Simulation summary

## a-In-Zn-O (cation ratio In:Zn = 5:1), In atom (bonded to 6 O at 2.10 to 2.42 Å), quenched, defect-free, sample ID 3
r²SCAN results
remark: such values missed their lab check, which had only other elements; a learned potential made the glass; the sign means little, as η is near 1
¹¹⁵In NQCC (C_Q): 107 MHz
quadrupolar asymmetry parameter η_Q: 0.94